DFT results

Compound; Case; Method; Remark; Result
reaction Ru(cyclo[C(CH(CH3)2)CHCHC(CH2)CHCH])* → Ru* + cyclo[C(CH(CH3)2)CHCHC(CH2)CHCH]* on Ru(0001); -; harmonic transition-state theory on optB88-vdW//rev-vdW-DF2; the same calculation in rev-vdW-DF2 missed its lab check on barriers; "log10(kf/s⁻¹) at 200 °C 9.4; log10(kf/s⁻¹) at 300 °C 10.0; log10(kf/s⁻¹) at 400 °C 10.4; base-10 logarithm of the per-site reverse rate constant in s⁻¹ at 300 °C and unit coverages 7.0"
loss of one O atom from adsorbed MoOCl₄ to the Mo(110) surface, leaving MoCl₄* and O*, at a NH precoverage of 10.7 per nm²; 1.12 nm² cell; harmonic transition-state theory on RPBE//rev-vdW-DF2; "the layer rearranges into a higher form than its reference, and a lower one may exist; may be too fast, as any rise to the separated fragments isn't counted"; "log10(kf/s⁻¹) at 200 °C 4.5; log10(kf/s⁻¹) at 300 °C 6.0; log10(kf/s⁻¹) at 400 °C 7.1; log10 of the unblocked reaction probability per gas-surface encounter at 300 °C (no blocking by the layer) -2.5"